{"formula": "gaseous HtBu-amd", "case": "name: N,N'-di-tert-butylacetamidine", "xc": "ωB97X-D3(BJ)", "r(N–H) [Å]": 1.004}
{"formula": "the fifth transition state in the aqueous cleavage of the Si-N bond of Si(NHSiH3)2(OH)-NHSiH3 (a cluster model of silicon nitride) by HF with H3PO4", "case": "3 further explicit waters, etchant at 1 mol/L, its parts already together, associative path; at this point: Si-N breaks", "xc": "ωB97M-V/SMD//B3LYP-D4", "Si-N WBO (bond to leaving group)": 0.17, "central Si atomic charge (IAO) [e]": 1.86, "charge of the departing N atom in the intrinsic atomic orbital basis [e]": -0.99}